Calculated properties

the gas-phase reaction Ru(C2H5)Cp(CO)2 + Si(OH)3(Si(OH)3) → Ru(Si(OH)3)(C2H5)(CO)2 + Si(OH)3(cyclo[CHCHCHCHCH]), second reactant: a molecular model of an oxygen vacancy, which is an Si-Si bond; surface modeled: silica by ωB97X-D3(BJ) → length of the reacting Ru–C bond in the first reactant 2.25 angstrom, Mayer bond order of the first reactant's reacting ruthenium–carbon bond 1.82, q(Ru) (Hirshfeld, reactant 1) 0.33 e, length of the Si-Si bond of the second reactant that undergoes reaction 2.32 angstrom, Si–Si Mayer BO (reacting bond of reactant 2) 0.88, Hirshfeld charge of the reacting Si atom in the second reactant 0.42 e